{"compound": "AsHfPZr", "space_group": "P6̄m2", "method": "DFT (PBEsol)", "theoretical Eg [eV]": 0.00}
{"compound": "2H-WSe2", "space_group": "P63/mmc", "system": "+2.25% biaxial strain in the (0001) plane, other dimensions held", "method": "vdW-DF-cx", "theoretical Eg [eV]": 0.80, "observed": "unstrained WSe2 (2H, P63/mmc): band gap 1.2 eV (bulk, indirect)"}
{"compound": "FK₂O₂Ru", "space_group": "P3̄m1", "method": "BEEF-vdW", "theoretical Eg [eV]": 0.00}
{"compound": "Au2In", "space_group": "Fd-3m", "method": "HISS", "theoretical Eg [eV]": 0.00}
{"compound": "MgLa3O", "space_group": "Pm-3m", "method": "HSE06 hybrid DFT", "theoretical Eg [eV]": 0.00}
{"compound": "alpha-LaS₂", "method": "DFT (PBEsol)", "theoretical Eg [eV]": 0.38}
{"compound": "AgCaSi₂Zn", "space_group": "I4̄m2", "system": "-1.5% biaxial strain in the (001) plane", "method": "HSEsol", "theoretical Eg [eV]": 0.00}
{"compound": "CSi₂", "space_group": "P2/m", "method": "HSE06 hybrid DFT", "theoretical Eg [eV]": 0.00}
{"compound": "LuWO4", "space_group": "Cmmm", "method": "AM05+U+SOC", "remark": "doubtful: a missing or small moment may come from starting with too little spin, or none", "theoretical Eg [eV]": 0.00}
{"compound": "Al₆As₄PSb", "space_group": "Pmm2", "system": "on the lattice of Ga6PAs4Sb", "method": "MN12-SX", "theoretical Eg [eV]": 1.68}
{"compound": "RhWZr₂", "space_group": "P4/mmm", "method": "r2SCAN meta-GGA", "theoretical Eg [eV]": 0.00}
{"compound": "AlOSe₂Y", "space_group": "P4/nmm", "method": "HISS+SOC", "theoretical Eg [eV]": 2.45}
{"compound": "Zr3TiO", "space_group": "Pm-3m", "method": "r2SCAN+D3(BJ)", "theoretical Eg [eV]": 0.00}
{"compound": "BaO₃Sn₂", "space_group": "Imma", "method": "LAK", "theoretical Eg [eV]": 1.03}
{"compound": "O₆SrW₂", "space_group": "C2/m", "system": "-1% biaxial strain in the (001) plane", "method": "HSE06 hybrid DFT", "theoretical Eg [eV]": 2.56}
{"compound": "AlNbTiW", "space_group": "Cmm2", "method": "HSE06 hybrid DFT", "theoretical Eg [eV]": 0.00}
{"compound": "GeNTi₂", "space_group": "P6₃/mmc", "method": "MS-PBEl", "theoretical Eg [eV]": 0.00}
{"compound": "OsPt₄", "space_group": "I4/m", "method": "HSE06 hybrid DFT", "theoretical Eg [eV]": 0.00}
{"compound": "Ge₂O₇SnZr", "space_group": "C2", "method": "B3LYP", "theoretical Eg [eV]": 4.54}
{"compound": "BaCaO₂", "space_group": "Pmma", "method": "EV93", "theoretical Eg [eV]": 2.63}
{"compound": "B₂Ba₃O₆P₂Sr₃", "space_group": "P6̄m2", "method": "HSE06 hybrid DFT", "theoretical Eg [eV]": 2.73}
{"compound": "BMgN₂Na", "space_group": "I4̄m2", "method": "HSE06 hybrid DFT", "theoretical Eg [eV]": 2.93}
{"compound": "LiInAs", "space_group": "P-3m1", "method": "HSE06 hybrid DFT", "theoretical Eg [eV]": 0.48}
{"compound": "RbKPdCl4", "space_group": "Pmmm", "method": "MS2", "theoretical Eg [eV]": 1.96}